DFT results

When LaBiFe2O6 [R32] (external pressure of 7.5 GPa) is calculated with GGA-PBEsol (remark: doubtful), the net magnetic moment is 0.54 μB/atom.
We ran GGA-PBE on rock-salt GdS and found that its net magnetic moment is 0.00 μB/atom.
When Ca4Fe3C5 [C2/m] is calculated with GGA-PBE, the net magnetic moment is 0.36 μB/atom.
We ran revPBE on C15 ZrMn2 [Fd-3m] and found that its net magnetic moment is 0.51 μB/atom.
We ran PBE0 on MnS [R-3m] (in the unit cell of MnSe) and found that its net magnetic moment is 0.00 μB/atom.
When Eu3GaO [Pm-3m] is calculated with GGA-PBE, the net magnetic moment is 4.23 μB/atom.
We ran r²SCAN on Sr2HfRuO6 [C2/m] and found that its net magnetic moment is 0.20 μB/atom.
We ran PBE+U on Li2MnFeF7 [Imm2] and found that its net magnetic moment is 0.00 μB/atom.